* ZrPt$_{4}$Au$_{4}$ (#139), under +2.25% shear between [100] and [001]: WC DOS near E$_{F}$ (about ±0.2 eV) 0.281 states/eV per atom
* UCu$_{2}$P$_{2}$O$_{10}$ (#12), ε$_{biax}$ = +3% in the (010) plane, all other strains zero: HSE03 net magnetic moment μ 0.00 Bohr magnetons per atom
* Cs2CaMgAg2S4 (C222): HSE06 heat of formation -1.20 eV per atom
* BaPbHgO2Cl2 (Cm), on the lattice of BaPbHgO2Br2: GW (G₀W₀@r2SCAN) calculated VBM–CBM gap 4.30 eV
* AISe (#166): GGA-PBEsol DOS near E$_{F}$ (about ±0.4 eV) 0.346 states/eV per atom
* AlIn$_{2}$N$_{2}$P (#44): GGA-PBEsol bulk modulus K 117 GPa
* Mn$_{3}$As (#63): MS-PBEl (remark: not the ground state) net magnetic moment μ 2.75 Bohr magnetons per atom
* PtPdZnGa (P4mm): GGA-PBEsol lowest zone-center optical phonon frequency (negative if imaginary) 68.77 cm-1
* α-oxygen, P = 4.5 GPa: HSE06+D3 calculated VBM–CBM gap 3.36 eV
* SrCaIrAuIn$_{4}$ (#1), +1% biaxial strain parallel to (001): GGA-PBEsol DOS near E$_{F}$ (about ±0.4 eV) 0.471 states/eV per atom, E$_{strain}$ 1.339 meV/atom, direction-averaged in-plane stress σ$_{ip}$ (positive for tension) 0.899 GPa
* tetragonal Nb$_{4}$N$_{3}$, +0.75% uniaxial strain parallel to [110]: r²SCAN DOS near E$_{F}$ (about ±0.2 eV) 0.366 states/eV per atom, E$_{strain}$ 0.823 meV/atom, uniaxial normal stress (compression negative) 2.974 GPa
* cesium tetrabromomanganate (#139): GGA-PBEsol (remark: not the ground state) heat of formation -1.49 eV per atom
* rock-salt mercury(II) selenide: PBEsol+D3(BJ) heat of formation -0.11 eV per atom; vs expt.: HgSe (sphalerite, F-43m): formation enthalpy = -58.6 kJ/mol
* Ag$_{15}$P$_{4}$S$_{16}$Cl$_{3}$ (#220), ε$_{biax}$ = +3% in the (110) plane, all other strains zero: GGA-PBEsol E$_{strain}$ 14.30 meV/atom, direction-averaged in-plane stress σ$_{ip}$ (positive for tension) 3.425 GPa
* SrCaO2 (P-3m1): GGA-PBEsol m$_{h}$* (harmonic average over directions) 0.786 m_e, isotropic shear modulus μ (Hill approximation) 51.98 GPa, Young's modulus (Voigt–Reuss–Hill average) 132.7 GPa, C11 171.8 GPa, C12 73.46 GPa
* Pt$_{4}$Cu$_{5}$Al$_{3}$ (#156), at the lattice parameters of Ag$_{4}$Cu$_{5}$Al$_{3}$: HSE06 DOS near E$_{F}$ (about ±0.4 eV) 0.276 states/eV per atom